First-principles data

r2SCAN predicts that Au5CdAl2 in Immm has a R(450 nm) of 63 %, a R(550 nm) of 68 %, a R(633 nm) of 78 % and a R(650 nm) of 79 %.
r2SCAN predicts that Pd5Pt6Al in Immm has a R(450 nm) of 66 %, a R(550 nm) of 71 %, a R(633 nm) of 74 % and a R(650 nm) of 74 %.
r2SCAN predicts that InPtLa3 in C2/m, #12 has a R(450 nm) of 50 %, a R(550 nm) of 57 %, a R(633 nm) of 60 % and a R(650 nm) of 60 %.
r2SCAN gives Ag4SeF2 in Fdd2, #43 a R(450 nm) of 20 %, a R(550 nm) of 22 %, a R(633 nm) of 27 % and a R(650 nm) of 27 %.
r2SCAN gives GaZnAgCu in F-43m, #216 a R(450 nm) of 69 %, a R(550 nm) of 69 %, a R(633 nm) of 69 % and a R(650 nm) of 69 %.
r2SCAN gives Ga2ZnBaSi in Imm2, #44 a R(450 nm) of 61 %, a R(550 nm) of 54 %, a R(633 nm) of 52 % and a R(650 nm) of 52 %.
r2SCAN gives Pt8La2B in Amm2, #38 a R(450 nm) of 54 %, a R(550 nm) of 59 %, a R(633 nm) of 62 % and a R(650 nm) of 62 %.
r2SCAN gives BiNi4Mg in F-43m, #216 a R(450 nm) of 53 %, a R(550 nm) of 58 %, a R(633 nm) of 64 % and a R(650 nm) of 65 %.
r2SCAN predicts that Y4Ga2Si5 in P2/m has a R(450 nm) of 52 %, a R(550 nm) of 55 %, a R(633 nm) of 57 % and a R(650 nm) of 57 %.
r²SCAN+rVV10 gives Ba6As3O2 in I4/mmm, #139 a R(450 nm) of 27 %, a R(550 nm) of 23 %, a R(633 nm) of 19 % and a R(650 nm) of 18 %.
r2SCAN gives Ag4ZnGa in Pmm2 a R(450 nm) of 67 %, a R(550 nm) of 71 %, a R(633 nm) of 77 % and a R(650 nm) of 77 %.
r2SCAN predicts that ThB3H12 in Fm-3c, #226 has a R(450 nm) of 3 %, a R(550 nm) of 0.0 %, a R(633 nm) of 27 % and a R(650 nm) of 52 %.